Calculated properties

Within r2SCAN+rVV10, AsSe2 [C2/m] is found to have a magnetic moment per atom of 0.0 μB/atom.

ZnAu2SnTe3S [Cm] was studied in r2SCAN+rVV10, where its magnetic moment per atom equals 0.0 μB/atom.

Tm5MgIn3 [P63/mcm] was studied in DFT (r2SCAN) (remark: 4f moments left out; the magnetic order is undecided), where its magnetic moment per atom equals 0.1 μB/atom.

FeZn7 [Pm-3] was studied in DFT (r2SCAN), where its magnetic moment per atom equals 0.0 μB/atom.

TaTeS [P21/m] was studied in r2SCAN+D4, where its magnetic moment per atom equals 0.0 μB/atom.

Within DFT (r2SCAN), Ti2TcSi6 [C222] is found to have a magnetic moment per atom of 0.0 μB/atom.

Within DFT (r2SCAN), Ti15SiO32 [P1] is found to have a magnetic moment per atom of 0.0 μB/atom.

RbCuZrTe3 [P21/m] was studied in r2SCAN+rVV10, where its magnetic moment per atom equals 0.0 μB/atom.

Within DFT-PBEsol, Y2Cu2Zn [Immm] is found to have a magnetic moment per atom of 0.0 μB/atom.

double perovskite Y2NiRuO6 was studied in DFT (r2SCAN), where its magnetic moment per atom equals 0.0 μB/atom.

cesium silver antimony chloride double perovskite [Fm-3m] was studied in r2SCAN+rVV10, where its magnetic moment per atom equals 0.0 μB/atom.

Within DFT (r2SCAN), CuGaTeSe [Cc] is found to have a magnetic moment per atom of 0.0 μB/atom.

Gd8Ga7BO24 [P-1] was studied in DFT (r2SCAN) (remark: the magnetic order is undecided), where its magnetic moment per atom equals 0.0 μB/atom.

Within DFT (r2SCAN), YMoC2 [Pnma] is found to have a magnetic moment per atom of 0.0 μB/atom.

CdZn15Si8O40 [P1] was studied in DFT (r2SCAN), where its magnetic moment per atom equals 0.0 μB/atom.

Nb3Sb2Te5 [I-43m] was studied in r2SCAN+rVV10, where its magnetic moment per atom equals 0.0 μB/atom.

Within DFT (r2SCAN), Ni2ZrAl [Fm-3m] is found to have a magnetic moment per atom of 0.0 μB/atom.

Within DFT (r2SCAN), La4Mg3Rh2 [P2/m] is found to have a magnetic moment per atom of 0.0 μB/atom.

Within DFT (r2SCAN), Bi8Zn16V7SbO48 [P1] is found to have a magnetic moment per atom of 0.0 μB/atom.

Within HSE06+D3, LiAgIn2Te4 [I-4] is found to have a magnetic moment per atom of 0.0 μB/atom.

La2Ga2Se [R-3m] was studied in DFT (r2SCAN), where its magnetic moment per atom equals 0.0 μB/atom.

Within DFT (r2SCAN), Fe2Zn5 [R-3m] (remark: the magnetic order is undecided) is found to have a magnetic moment per atom of 0.8 μB/atom.

Within DFT (r2SCAN), Pb5Zr2Ti3O15 [Cm] is found to have a magnetic moment per atom of 0.0 μB/atom.

Within DFT (r2SCAN), Pd2SnBi [Pmmn] is found to have a magnetic moment per atom of 0.0 μB/atom.